[r2SCAN+D3(BJ)] Mo2SnSe6 [Cm]: atomic volume = 22.4 Å³ per atom
[SOGGA] tetragonal intermetallic Mn2FeAl3 [P4/mmm, #123], +1% biaxial strain in the (001) plane: average DOS within approximately ±0.4 eV of the Fermi level = 0.885 states/eV per atom, maximum site-projected spin moment = 2.087 μB